DFT results

* chalcopyrite magnesium silicon diphosphide (I-42d, #122): MS-B86bl ΔHf -0.47 eV/atom
* cadmium(II) selenide (CdSe) (Pmmn, #59): r²SCAN (remark: without LO-TO splitting) highest-frequency Γ mode without LO–TO splitting 207 cm^-1
* NaLi2BiBr6 (R-3): r²SCAN+D3(BJ)-ATM low-frequency dielectric constant 10.8
* MgThI6 (P-31m, #162): rVV10 compression modulus 13 GPa
* CdB2SiO6 (R-3): GGA-PBEsol harmonic mean of the directional hole effective masses 1.660 mₑ, isotropic shear modulus μ (Hill approximation) 80.46 GPa, VRH Young's modulus 208.7 GPa, single-crystal elastic constant C11 406.0 GPa, single-crystal elastic constant C12 130.5 GPa
* Ge2O (P-3m1): GGA-PBEsol (remark: doubtful: it relaxed to a cell whose proportions differ from the given one's by over 8%) lowest zone-centre optic mode frequency (negative when imaginary) -238.3 cm^-1
* Hg6SeTe5 (P-4m2, #115): r²SCAN (remark: without LO-TO splitting) highest-frequency Γ mode without LO–TO splitting 145 cm^-1
* antiperovskite Co3PdN: PET-OMat-S (machine-learned potential) V/N 11.0 A^3/atom
* NbCo2Cu (Fm-3m), on the lattice of NbCo2Al: HSE03 (remark: doubtful; without LO-TO splitting) highest-frequency Γ mode without LO–TO splitting 250 cm^-1
* Cs2RbKF4 (P2/m, #10), on the lattice of Cs2RbTlF4: GGA-PBEsol (remark: without LO-TO splitting) highest-frequency Γ mode without LO–TO splitting 236 cm^-1
* In6NP2As3 (P3m1, #156), +1% biaxial strain in the (0001) plane: PET-OMAD-S (machine-learned potential) (remark: without LO-TO splitting) highest-frequency Γ mode without LO–TO splitting 501 cm^-1
* Ba2Y2Ag2SeS5 (Cm, #8): r²SCAN (remark: without LO-TO splitting) highest-frequency Γ mode without LO–TO splitting 281 cm^-1
* Ge2P2Te5 (P-3m1, #164): DFT-LDA lowest zone-centre optic mode frequency (negative when imaginary) -74.13 cm^-1
* Lu2VAsO8 (I-4m2, #119): r²SCAN+D3(BJ)-ATM V/N 12.6 A^3/atom
* NaPtPS2O2 (Ima2, #46): r²SCAN+D3(BJ)-ATM calculated bandgap 2.13 eV
* LaAgCuIn3 (P-6m2): r²SCAN ΔHf -0.33 eV/atom